{"compound": "zinc blende silicon carbide", "system": "germanium atom occupying a carbon lattice site (Ge_C), neutral charge state, defect density 1×10²⁰ cm⁻³", "method": "PBEsol (partly with r2SCAN force constants) + T-matrix and Boltzmann transport", "remark": "the same calculation in r2SCAN missed its lab check", "average rate of phonon scattering by defects at 2 THz from bond-stiffness changes alone [ns⁻¹]": 0.084, "average rate of phonon scattering by defects at 3 THz from bond-stiffness changes alone [ns⁻¹]": 0.48, "average rate of phonon scattering by defects at 4 THz from bond-stiffness changes alone [ns⁻¹]": 1.9, "average rate of phonon scattering by defects at 6 THz from bond-stiffness changes alone [ns⁻¹]": 21, "average rate of phonon scattering by defects at 8 THz from bond-stiffness changes alone [ns⁻¹]": 140, "average rate of phonon scattering by defects at 12 THz from bond-stiffness changes alone [ns⁻¹]": 68}